DFT results

With r²SCAN+D3(BJ)+SOC, we obtain for aluminum-site thallium (site 2 of 4) in Sr$_{3}$MgAl$_{8}$ (R3m) (1 out of 32) an electronic DOS in a window of about ±0.4 eV centered on the Fermi energy of 0.503 states/eV per atom.
Calculations on a neutral nickel-site vacancy in Sc$_{2}$NiAl (Pmm2) (32-atom host supercell) with SG4 yield an electronic DOS in a window of about ±0.4 eV centered on the Fermi energy of 0.696 states/eV per atom.
Calculations on selenium-site antimony (site 4 of 5) in Zr$_{2}$Pt$_{3}$Se$_{10}$ (P-3m1) (1 out of 30) with r²SCAN+D3(BJ) yield an electronic DOS in a window of about ±0.4 eV centered on the Fermi energy of 0.175 states/eV per atom.
Calculations on a neutral barium-site vacancy (next to 3 I, 1 Pd and 2 Se) in Ba$_{4}$PdSeI$_{2}$ (P2/m) (32-atom host supercell) with DFT (r2SCAN) yield an electronic DOS in a window of about ±0.4 eV centered on the Fermi energy of 0.581 states/eV per atom.
With rVV10, we obtain for a neutral Se vacancy (site 5 of 5) in Zr2Pt3S5Se5 (P3m1) (45-atom cell) an electronic DOS in a window of about ±0.4 eV centered on the Fermi energy of 0.254 states/eV per atom.
With r²SCAN+SOC, we obtain for a neutral zirconium-site vacancy (site 2 of 3) in Zr$_{5}$Ru (P4/mmm) (24-atom host supercell) an electronic DOS in a window of about ±0.4 eV centered on the Fermi energy of 1.095 states/eV per atom.
With DFT-PBEsol, we obtain for tantalum-site niobium (site 2 of 2) in Ta$_{3}$Mo$_{8}$ (C2/m) (1 out of 9) an electronic DOS in a window of about ±0.4 eV centered on the Fermi energy of 0.496 states/eV per atom.
With r²SCAN+D3(BJ), we obtain for Mo$_{3}$VS$_{6}$Se$_{2}$ (Cm) an electronic DOS in a window of about ±0.4 eV centered on the Fermi energy of 0.316 states/eV per atom.
With hybrid DFT (HSE06), we obtain for tin-site magnesium in La$_{3}$Sn$_{4}$Bi (I4/mcm) (1 out of 16) an electronic DOS in a window of about ±0.4 eV centered on the Fermi energy of 0.457 states/eV per atom.
Calculations on Hf$_{3}$Ir (Pm-3n) with r²SCAN-L yield an electronic DOS in a window of about ±0.4 eV centered on the Fermi energy of 1.105 states/eV per atom.
Calculations on a neutral hydrogen interstitial defect in Cu$_{7}$P (Fm-3m) (32-atom host supercell) with hybrid DFT (HSE06) yield an electronic DOS in a window of about ±0.4 eV centered on the Fermi energy of 0.211 states/eV per atom.
With vdW-DF-cx, we obtain for a neutral tantalum-site vacancy in TaW$_{4}$N$_{5}$ (P-6m2) (40-atom host supercell) an electronic DOS in a window of about ±0.4 eV centered on the Fermi energy of 0.418 states/eV per atom.
With DFT (r2SCAN), we obtain for a neutral Fe vacancy in Fe2AlSi (Pm-3m) (32-atom cell) an electronic DOS in a window of about ±0.4 eV centered on the Fermi energy of 0.382 states/eV per atom, a DOS spin polarization near E$_{F}$ of -36.12 %, a M$_{tot}$ per cell of 4.442 μB and a maximum spin magnetic moment on a single atom of 2.299 μB.
Calculations on a neutral silver-on-lanthanum antisite defect (next to 3 Ag and 4 Pd) in La$_{4}$PdAg$_{3}$ (Pmm2) (32-atom host supercell) with hybrid DFT (HSE06) yield an electronic DOS in a window of about ±0.4 eV centered on the Fermi energy of 0.749 states/eV per atom.
Calculations on sulfur-site nitrogen (next to 4 Sc and 2 Sn) in Sc$_{2}$SnS$_{4}$ (P4/mmm) (N doping level: 12.5%) with optB88-vdW yield an electronic DOS in a window of about ±0.4 eV centered on the Fermi energy of 0.271 states/eV per atom.
Calculations on tellurium-site bismuth (4-fold site) in MoSn$_{3}$S$_{4}$Te$_{4}$ (Cm) (1 out of 8) with rMS-RPBEl (remark: doubtful: the cells may differ in a second way, such as a distortion that only some of them made, so their differences needn't come from the stated change) yield an electronic DOS in a window of about ±0.4 eV centered on the Fermi energy of 0.435 states/eV per atom.
With hybrid DFT (HSE06), we obtain for Ag$_{2}$CuInS$_{4}$ (I-4) an electronic DOS in a window of about ±0.4 eV centered on the Fermi energy of 0.544 states/eV per atom.
With DFT (r2SCAN), we obtain for Mg$_{2}$ScTiRh$_{2}$Pt$_{2}$ (P-42m) an electronic DOS in a window of about ±0.4 eV centered on the Fermi energy of 0.500 states/eV per atom.
With DFT-PBEsol, we obtain for Co$_{2}$V$_{2}$O$_{7}$ (C2/m) an electronic DOS in a window of about ±0.4 eV centered on the Fermi energy of 0.699 states/eV per atom, a DOS spin polarization near E$_{F}$ of -89.24 % and a maximum spin magnetic moment on a single atom of 2.411 μB.
With DFT (r2SCAN), we obtain for a neutral tantalum-on-tungsten antisite defect in ordered TaW$_{0.5}$Mo$_{0.5}$C$_{2}$ (P3m1) (32-atom host supercell) an electronic DOS in a window of about ±0.4 eV centered on the Fermi energy of 0.513 states/eV per atom.
With mBEEF, we obtain for a neutral oxygen interstitial defect in Ta$_{5}$Mo (P4/mmm) (24-atom host supercell) an electronic DOS in a window of about ±0.4 eV centered on the Fermi energy of 0.959 states/eV per atom.
With r²SCAN+D3(BJ), we obtain for Hf$_{3}$PtS$_{4}$Te$_{4}$ (P2/m) an electronic DOS in a window of about ±0.4 eV centered on the Fermi energy of 0.249 states/eV per atom.
With DFT (r2SCAN), we obtain for a neutral native aluminum interstitial in BaPtAl$_{6}$ (P4/mmm) (32-atom host supercell) an electronic DOS in a window of about ±0.4 eV centered on the Fermi energy of 0.294 states/eV per atom.
With WC, we obtain for H substituting for O in corundum-type Ti2O3 (R-3c) (16.7% H) (remark: doubtful: the average over energy may be far from the value at the Fermi level itself, and can even change the other way) an electronic DOS in a window of about ±0.4 eV centered on the Fermi energy of 0.542 states/eV per atom.
Calculations on manganese-site zinc in Heusler Co$_{2}$MnGa (Fm-3m) (1 out of 8) with DFT-PBEsol yield an electronic DOS in a window of about ±0.4 eV centered on the Fermi energy of 0.773 states/eV per atom, a DOS spin polarization near E$_{F}$ of 46.60 %, a M$_{tot}$ per cell of 28.05 μB and a maximum spin magnetic moment on a single atom of 2.691 μB.
With HISS, we obtain for a neutral Ca interstitial in CaC6 (P63/mmc) (42-atom cell) (remark: doubtful: the cell, or its vacuum, may be too small for this result) an electronic DOS in a window of about ±0.4 eV centered on the Fermi energy of 0.139 states/eV per atom.
With DFT (r2SCAN), we obtain for La$_{3}$Zn$_{2}$Ga (P4/mmm) an electronic DOS in a window of about ±0.4 eV centered on the Fermi energy of 0.867 states/eV per atom.
Calculations on tantalum-site niobium (next to 3 S and 3 Se) in ordered TaMoS$_{2.5}$Se$_{1.5}$ (P3m1) (1 out of 6) with rVV10 yield an electronic DOS in a window of about ±0.4 eV centered on the Fermi energy of 0.395 states/eV per atom.
Calculations on carbon-site silicon in HfTaCN (P3m1) (1 out of 9) with DFT-PBEsol yield an electronic DOS in a window of about ±0.4 eV centered on the Fermi energy of 0.232 states/eV per atom.
With r²SCAN+D3(BJ)+SOC, we obtain for a neutral niobium-site vacancy (site 3 of 3) in Nb$_{7}$Ru (I4/mmm) (32-atom host supercell) an electronic DOS in a window of about ±0.4 eV centered on the Fermi energy of 0.929 states/eV per atom.
Calculations on a neutral gold-site vacancy (4-fold site) in AuTeSe (P2/c) (24-atom host supercell) with r²SCAN+SOC yield an electronic DOS in a window of about ±0.4 eV centered on the Fermi energy of 0.421 states/eV per atom.
Calculations on La$_{2}$PtPdP$_{2}$ (P-6m2) with vdW-DF3-opt1 yield an electronic DOS in a window of about ±0.4 eV centered on the Fermi energy of 0.391 states/eV per atom.